When IrRu2 in I4/mmm (same cell size and shape as IrPt2) is calculated with GGA-PBEsol, the density of states within about 0.2 eV of the Fermi level is 1.065 states/eV per atom, the mean Fermi velocity is 5.291 10⁵ m/s, the Drude plasma energy (mean over directions) is 8.545 eV, the Drude plasma energy (in the basal plane) is 8.844 eV, the Drude plasma energy (along c) is 7.912 eV and the resistivity times mean free path, ρλ (mean over directions) is 4.741 10⁻¹⁶ Ω m².
We ran vdW-DF3-opt1 on PbSi4C in Imm2 and found that its density of states within about 0.2 eV of the Fermi level is 0.283 states/eV per atom.
When Ti6O in P-31m (+2% uniaxial strain along [11-20]) is calculated with r²SCAN, the density of states within about 0.2 eV of the Fermi level is 0.709 states/eV per atom, the energy relative to the unstrained cell is 3.020 meV/atom and the uniaxial stress, positive in tension is 3.210 GPa.
We ran OFR2 on HfTi2B6 in P6/mmm and found that its density of states within about 0.2 eV of the Fermi level is 0.137 states/eV per atom.
We ran HSE06 on TaWMo4 in Cmmm (-3% (010) biaxial strain) and found that its density of states within about 0.2 eV of the Fermi level is 0.377 states/eV per atom, its energy relative to the unstrained cell is 55.94 meV/atom and its mean in-plane stress, positive in tension is -18.56 GPa.
We ran GGA-PBEsol on ZrRuCu2 in P4/mmm and found that its density of states within about 0.2 eV of the Fermi level is 0.213 states/eV per atom, its mean Fermi velocity is 4.254 10⁵ m/s, its shear modulus (Hill average) is 76.97 GPa, its Young's modulus (Hill average) is 202.2 GPa, its elastic constant C11 is 259.3 GPa and its elastic constant C12 is 163.9 GPa.
When TiCo3B in Pm-3m is calculated with HISS (remark: doubtful: the average over energy may be far from the value at the Fermi level itself, and can even change the other way), the density of states within about 0.2 eV of the Fermi level is 0.098 states/eV per atom.
We ran r2SCAN+rVV10 on PtGe2 (platinum digermanide) in Pnnm and found that its density of states within about 0.2 eV of the Fermi level is 0.345 states/eV per atom.
When ZrRu2In in Fm-3m is calculated with rev-vdW-DF2, the density of states within about 0.2 eV of the Fermi level is 1.064 states/eV per atom and the mean Fermi velocity is 2.963 10⁵ m/s.
When TaMo3 in Cmcm is calculated with HSE06, the density of states within about 0.2 eV of the Fermi level is 0.356 states/eV per atom.
We ran HSE06 on MoCuNi2 in I4/mmm and found that its density of states within about 0.2 eV of the Fermi level is 0.675 states/eV per atom and its mean Fermi velocity is 3.002 10⁵ m/s.
When AgSn2 in Fm-3m is calculated with rSCAN (remark: doubtful), the density of states within about 0.2 eV of the Fermi level is 0.498 states/eV per atom and the mean Fermi velocity is 10.92 10⁵ m/s.